First-principles data

| Compound | Symmetry | System | Method | Remark | Result |
|---|---|---|---|---|---|
| α-cristobalite SiO2(101) with 4.9 single silanols per nm² | - | band of the bend of OH bonded to Ru and Si (one mode per cell) at the reacting site before the step O-Ru(C5H5)* + H2O + H2O → O-Ru(OH)* + CpH + H2O (earlier: RuCp2 binds at O-H and loses Cp as CpH), 1.6 nm² cell | r2SCAN+rVV10 | such values missed their lab check in r2SCAN+rVV10 | harmonic frequency 973 cm^-1 |
| uncovered (111) face of rhodium | - | band of the bend of SiH bonded to three Rh (2 modes per cell) at the reacting site after the step SiH2Cl* → SiH2* + Cl* (earlier: SiH2Cl2 dissociates at its bond to Cl), 1.0 nm² cell | r2SCAN+rVV10 | such values missed their lab check in r2SCAN+rVV10; the product may have lower forms | intensity-weighted mean harmonic frequency 499 cm^-1; harmonic wavenumber after deuteration (H → D) 363 cm^-1 |
| HfO2 | Pca21 | interstitial H next to interstitial H, charge -2, C1 symmetry, local vibrational mode: the 2nd highest of 6 | RPBE at r2SCAN's lattice | - | harmonic wavenumber for a supercell of 96 lattice sites with single-k-point sampling 1587 cm^-1 |
| β-Si3N4(0001) (NH2: 6.0 nm⁻², NH: 6.0 nm⁻²) | - | band of the rock of CH3 bonded to N (the 2nd highest in wavenumber of 3 such; one mode per cell) at the reacting site after the step N-H* + Mo(NtBu)2(NMe2)2 → N-Mo(NtBu)2(NMe2)* + HNMe2, 1.5 nm² cell | r2SCAN+rVV10 | such values missed their lab check in r2SCAN+rVV10; the product may have lower forms | harmonic frequency 1136 cm^-1; harmonic wavenumber after deuteration (H → D) 912 cm^-1 |
| uncovered (110) face of molybdenum | - | band of the in-plane vibration of H bonded to three Mo (mixed with the up-and-down vibration of H bonded to three Mo; 2 modes per cell) at the reacting site after the step NH2* → NH* + H* (earlier: NH2 is adsorbed alone), 1.1 nm² cell | rev-vdW-DF2 | such values missed their lab check in r2SCAN+rVV10; the product may have lower forms | intensity-weighted mean harmonic frequency 766 cm^-1 |
| wurtzite GaN | P63mc | interstitial F next to interstitial F, charge -1, Cs symmetry, local vibrational mode: the 2nd highest of 4 found about its light atoms, shared by the defect's F and F, in a phonon gap | PBEsol at r2SCAN's lattice | its lab check passed, but had no case like this | harmonic vibrational frequency 454 cm^-1 |
| amorphous InGaZnO4 surface model (OH coverage = 6.9 nm⁻²) | - | band of the bend of OH bonded to Ga (the lower in wavenumber of 2 such; one mode per cell) at the reacting site before the step O-H* + MoO2Cl2 → O-MoO2Cl* + HCl, 1.2 nm² cell | r2SCAN+rVV10 | such values missed their lab check in r2SCAN+rVV10; one small patch, and a learned potential made the glass | harmonic frequency 826 cm^-1 |
| alpha-Al2O3 | R-3c | carbon-germanium pair (C(Al)–Ge(Al)), charge 0, C3 symmetry, local vibrational mode: the only one | HSE06 at r2SCAN's lattice | its lab check passed, but had no case like this | harmonic vibrational frequency 1009 cm^-1 |